compound  symmetry  system  theory  remark  reduction of the lattice thermal conductivity at 300 K [%]  added thermal resistivity at 300 K [m K/kW]
ZnInGaO4 (IGZO)  #160  O vacancy, orientational average, 1×10²⁰ cm⁻³ neutral defects on Ga1Zn3-coordinated oxygen sites of the ordered structure  HSE06 (partly with r2SCAN force constants) + T-matrix and Boltzmann transport  the same calculation in r2SCAN missed its lab check; the real, disordered material conducts heat much less well; probably a little high, from the phonon mesh; a lower structure may have been missed; this charge state may not be the stable one  22  11